monoclinic N2SI2 [P21/c], 2D sheet, 1 layer; rev-vdW-DF2; electron affinity: 4.12 eV
tetragonal ScNi2P2 [I4/mmm]; vdW-DF-cx (remark: doubtful: it includes the strain energy of another functional's geometry); energy of formation: -1.01 eV per atom
tetragonal Ti3Cu2 [I4/mmm], (1 1 0)-oriented surface, 6.5 Å film; HISS; computed band gap: 0.00 eV
tetragonal Ag2ZnGeTe4 [I-42m], I dopant on a Te site, 1 in 16; DFT-LDA; density of states within about 0.4 eV of the Fermi level: 0.249 states/eV per atom